First-principles data

With GGA-PBE, we obtain for the (001) surface of CsRh2Pb2 (space group I4/mmm) a surface energy of 0.21 J/m².